First-principles data

the gas-phase ion-pair formation e⁻ + NEt3 → CH3CH2N(CH2)CH2CH3⁺ + CH3⁻ + e⁻ (parent molecule: triethylamine) was studied in ωB97M-V//ωB97X-D3(BJ) (remark: not checked against measurements), where its thermodynamic threshold (T = 0 K) equals 8.57 eV.
a pair of neutral Mn and Pt atoms in vacuum (lowest-energy state found, zero impact parameter, as a function of c.m. collision energy) was studied in scalar-relativistic PBE0 (remark: not checked against measurements; lacks spin-orbit coupling, which matters here), where its distance of closest approach r0 at E = 1 eV equals 1.760 angstrom, its distance of closest approach r0 at E = 3 eV equals 1.684 angstrom, its distance of closest approach r0 at E = 10 eV equals 1.529 angstrom, its distance of closest approach r0 at E = 30 eV equals 1.322 angstrom and its distance of closest approach r0 at E = 100 eV equals 1.076 angstrom.
the polar dissociation of an isolated NiO(OH) molecule to Ni(OH)⁺ and O⁻ by electron impact was studied in r²SCAN-D4//ωB97X-D3(BJ) (remark: not checked against measurements), where its thermodynamic threshold (T = 0 K) equals 11.23 eV.
a 5-atom Ag cluster on bare θ-TaN(0001), ending in Ta (unreacted with the surface) was studied in PBEsol (remark: the same calculation in r2SCAN+rVV10 missed its lab check), where its energy of the heaped or upright form less the flat-lying form equals 1.12 eV.
Within HSE06 ΔSCF on r²SCAN geometries, a Zn atom (with a share of the trapped electrons; neighbours O at 2.00, 2.01, 2.14 and 2.15 Å; nearest metal In at 2.72 Å; 5.16 Å from the defect) at an O vacancy holding one H (charge -1; as H on metal; the missing O was bonded to 2 In and 2 Ga; nearest metals Ga at 2.1 Å, In at 2.4 Å, Ga at 2.4 Å, In at 2.8 Å and In at 3.2 Å) in InGaZnO4 (amorphous, quench rate = 270 K/ps) (remark: not checked against measurements; a learned potential made the glass; it may ionize in a larger cell; metals trap two of the electrons, and in HSE06 such forms are almost never as stable as charge +1; includes a lasting rearrangement of the glass; without the cell's charged background, about 0.2 eV higher per unit of positive charge) is found to have a core-electron binding energy shift ΔCEBE of Zn 2p from the Zn mean in the defect-free film of -0.41 eV.
the gas-phase dissociative electron attachment e⁻ + NiPr2 → NiPr + iPr⁻ (parent molecule: diisopropylaminyl radical) was studied in CCSD(T)//ωB97X-D3(BJ) (remark: not checked against measurements), where its thermodynamic threshold (T = 0 K) equals 3.34 eV.
Within r²SCAN+rVV10, the etch step (*Si)2(*SiF)Si• + CH3F(g) → (*Si)2(*SiF)SiF + CH3(g) (the dangling bond taking F from CH3F) on F-terminated Si(100)-(2×1), one F per dimer atom (cell area 1.18 nm²) is found to have a ΔZPE of adsorption before reaction of 0.04 eV and a zero-point energy correction to the reaction energy, from separated reactants to separated products of -0.18 eV.
a 4-atom Pd cluster on bare TiN(100) (lowest form found, unreacted with the surface) was studied in r²SCAN+rVV10 (remark: this method missed its lab check; this method wrongly makes the bulk metal magnetic), where its excess energy per atom relative to the bulk metal equals 0.96 eV.